Computed values

Pt3Fe (space group P4/mmm) by DFT-LDA -> D(E) averaged from about 0.4 eV below to about 0.4 eV above EF 1.029 states/eV per atom, maximum local spin moment 3.046 μB [experiment: Pt3Fe (Cu3Au type, Pm-3m): ordered moment 3.3 μB (for Fe, atomically ordered, neutron diffraction)]
lautite (CuAsS) (space group Pnma) by revTPSS -> D(E) averaged from about 0.4 eV below to about 0.4 eV above EF 0.093 states/eV per atom
orthorhombic MoZr₂TiSi₈ (space group Amm2) by WC -> D(E) averaged from about 0.4 eV below to about 0.4 eV above EF 0.458 states/eV per atom
cubic ZnCuRh₄O₈ (space group F4̄3m), -1.2% biaxial strain in the (111) plane by GGA-PBE -> D(E) averaged from about 0.4 eV below to about 0.4 eV above EF 0.393 states/eV per atom, strain energy 2.526 meV/atom
hexagonal Ta₆AsP₅ (space group P6̄2m), +1% uniaxial strain along [0001] by GGA-PBEsol -> D(E) averaged from about 0.4 eV below to about 0.4 eV above EF 0.325 states/eV per atom, strain energy 1.261 meV/atom, applied uniaxial stress (σ > 0 for tension) 2.824 GPa
orthorhombic Au₃In₅Sn₃Sb (space group Amm2), -1.5% biaxial strain in the (001) plane by GGA-PBEsol -> D(E) averaged from about 0.4 eV below to about 0.4 eV above EF 0.422 states/eV per atom, strain energy 2.516 meV/atom, average in-plane stress (σxx + σyy)/2 (tensile > 0) -0.862 GPa
monoclinic NbHf₃O₈ (space group P2/m), +3% uniaxial strain along [010] by DFT-LDA (remark: doubtful) -> D(E) averaged from about 0.4 eV below to about 0.4 eV above EF 0.297 states/eV per atom
monoclinic Mo₃VS₇Se (space group Cm), at 6 GPa by DFT-LDA (remark: doubtful) -> D(E) averaged from about 0.4 eV below to about 0.4 eV above EF 0.244 states/eV per atom
monoclinic ZrTiTa₄Si₁₂ (space group P2) by LAK -> D(E) averaged from about 0.4 eV below to about 0.4 eV above EF 0.233 states/eV per atom
W3MoGeSi7 (space group Cm), +2.4% biaxial strain in the (001) plane by DFT-LDA -> D(E) averaged from about 0.4 eV below to about 0.4 eV above EF 0.177 states/eV per atom
trigonal V₂Te₃ (space group P3̄1c) by r2SCAN meta-GGA -> D(E) averaged from about 0.4 eV below to about 0.4 eV above EF 0.669 states/eV per atom, electron spin polarization in an energy window around EF 86.73 %, maximum local spin moment 2.162 μB
tetragonal HgBa₂Ca₂Fe₃O₈ (space group P4/mmm) by GGA-PBEsol -> D(E) averaged from about 0.4 eV below to about 0.4 eV above EF 0.414 states/eV per atom, electron spin polarization in an energy window around EF -49.65 %, maximum local spin moment 2.746 μB